We ran LDA on Mg2PbZnSe4 (No. 121) and found that its lowest optical-branch frequency at the BZ center (negative for an imaginary mode) is 45.23 cm⁻¹. We ran PBEsol on NaInZrSe3 (No. 11) and found that its lowest optical-branch frequency at the BZ center (negative for an imaginary mode) is 46.99 cm⁻¹. We ran PET-OMAD-S (machine-learned potential) on zircon-type bismuth vanadate ((001)-plane biaxial strain: +2.25%, cell clamped out of plane) and found that its lowest optical-branch frequency at the BZ center (negative for an imaginary mode) is 29.67 cm⁻¹. We ran PET-MAD-S 1.6 (machine-learned potential) on β-zirconium monosilicide and found that its lowest optical-branch frequency at the BZ center (negative for an imaginary mode) is 152.6 cm⁻¹.